InScY₂N₄ [Pmmm] | DFT (LDA) | mean electron mass 0.20 electron masses
TaAgCl₆ [R-3], 0.5 GPa | HISS (remark: without LO-TO splitting) | top optical phonon 395 cm⁻¹
NiCo₄ [Immm], +2.4% (100) biaxial strain, out-of-plane dimension fixed | DFT-PBEsol (remark: without LO-TO splitting) | top optical phonon 229 cm⁻¹
zinc-blende MgSe, +2.4% isotropic strain within the (111) plane | DFT-r2SCAN | energy relative to the unstrained cell 8.470 meV/atom | mean in-plane stress, positive in tension 2.131 GPa
PdCu₅Ir₄ [P2/m] | LAK (remark: doubtful: it includes the strain energy of another functional's geometry) | energy of mixing from Ir2Pd3 and Ir2Cu3 in the R-3m structure -36.52 meV/atom
AlY₃N [Pm-3m], +1.6% isotropic strain within the (111) plane | DFT-PBEsol | density of states within about 0.2 eV of the Fermi level 0.395 states/eV per atom | Drude plasma energy (mean over directions) 3.150 eV | Drude plasma energy (in the basal plane) 3.150 eV | Drude plasma energy (along c) 3.150 eV | resistivity times mean free path, ρλ (mean over directions) 22.68 10⁻¹⁶ Ω m² | resistivity times mean free path, ρλ (in the basal plane) 22.55 10⁻¹⁶ Ω m²
Ga₂Mn₄VTa [I4/mmm] | r2SCAN+rVV10 (remark: doubtful) | theoretical band gap 0.00 eV
AlB₄N₄P [R3m], shear strain of +2.4% between the [11-20] and [1-100] directions | DFT-PBEsol | lowest optical phonon at the zone centre (negative if imaginary) 155.8 cm⁻¹
NbTaY₂Si₂ [P-4m2] | DFT-PBEsol | density of states within about 0.2 eV of the Fermi level 1.004 states/eV per atom | elastic constant C11 129.7 GPa | elastic constant C12 144.2 GPa | elastic constant C13 69.12 GPa | elastic constant C33 194.3 GPa | elastic constant C44 66.67 GPa
GaMoHfC [P-3m1] | DFT-PBEsol | lowest optical phonon at the zone centre (negative if imaginary) 70.80 cm⁻¹ | resistivity from phonons at 300 K (in the basal plane) 24.03 μΩ cm | resistivity from phonons at 300 K (along c) 103.4 μΩ cm | electron-phonon coupling constant λ 0.406 | electrons' mean free path at 300 K 7.242 nm
GaIr₂Sr₂Ge [P4mm] | PET-OMAD-S (machine-learned potential) | volume 22.5 Å³ per atom
K6O2S [P-31m] | DFT (LDA) (remark: without LO-TO splitting) | top optical phonon 315 cm⁻¹
NiNb₂ [I4/mcm] | r2SCAN+rVV10 | theoretical band gap 0.00 eV
AlCuAgTe₃ [P1] | DFT-HSE06 | theoretical band gap 0.00 eV
Ag₂Rh₃Sb [P-3m1], -1.2% isotropic strain within the (0001) plane | DFT (LDA) | density of states within about 0.2 eV of the Fermi level 0.886 states/eV per atom
Pb5ZnSe6 [C2/m], on the lattice of Pb5CdSe6 | HISS+SOC | theoretical smallest direct gap 1.058 eV
BaMgTe2 [Cmcm] | DFT-PBEsol | lowest optical phonon at the zone centre (negative if imaginary) -38.85 cm⁻¹ | mean electronic relative permittivity 6.592 | long-wavelength refractive index (mean over directions) 2.567
Nb3Al2 [P4/mbm] | DFT-r2SCAN | density of states within about 0.2 eV of the Fermi level 0.371 states/eV per atom | shear modulus (Hill average) 104.1 GPa | Young's modulus (Hill average) 258.1 GPa | elastic constant C11 289.1 GPa | elastic constant C12 110.0 GPa | elastic constant C13 107.9 GPa
ZnPdSr₂ [R3m] | OFR2 | density of states within about 0.2 eV of the Fermi level 0.607 states/eV per atom | mean Fermi velocity 5.001 10⁵ m/s
Sc₂GeSe [C2/m] | DFT-r2SCAN | volume 20.9 Å³ per atom
PbSnGe₃Si₃ [Pm], -1% isotropic strain within the (001) plane | DFT-r2SCAN | density of states within about 0.2 eV of the Fermi level 0.042 states/eV per atom | energy relative to the unstrained cell 2.327 meV/atom | mean in-plane stress, positive in tension -1.476 GPa
Pt₂NiCr₅N₂ [I4/mmm] | PBEsol+DMFT | largest lasting moment of a d shell in the paramagnet 2.690 μB | largest instantaneous moment of a d shell 3.144 μB
GaCd₃In₂Zn₂Sr₂ [C2] | DFT-PBEsol | volume 23.7 Å³ per atom
AlRh₄Mg₃ [P4/mmm] | DFT-HSE06 (remark: doubtful: it includes the strain energy of another functional's geometry) | energy of formation -0.83 eV per atom
Al₂In [C2/m] | vdW-DF-cx | energy of formation 0.12 eV per atom
AlB2-type Zn₂Sc | DFT-PBEsol | lowest optical phonon at the zone centre (negative if imaginary) 115.5 cm⁻¹
MoAgLiO₄ [I-4] | DFT-PBEsol | static permittivity 6.5
Ga₂Pt₃Mn [P-3m1] | SevenNet-0 (machine-learned potential) (remark: not the ground state) | elastic constant C11 193.7 GPa | elastic constant C12 202.3 GPa | elastic constant C13 140.9 GPa | elastic constant C33 179.5 GPa | elastic constant C44 0.05 GPa
Ga₂Rh₃Nb [P4/mmm] | DFT-PBEsol | density of states within about 0.2 eV of the Fermi level 0.338 states/eV per atom
Sn₂Ge₃ [C2/m] | DFT (LDA) | density of states within about 0.4 eV of the Fermi level 0.079 states/eV per atom
Pd₂MgCaSi₂ [P-3m1], with the lattice vectors of CaMgPd₂Ga₂ | DFT-r2SCAN | resistivity times mean free path, ρλ (along c) 36.97 10⁻¹⁶ Ω m²
MnMgP [P4/nmm] | SOGGA | theoretical band gap 0.00 eV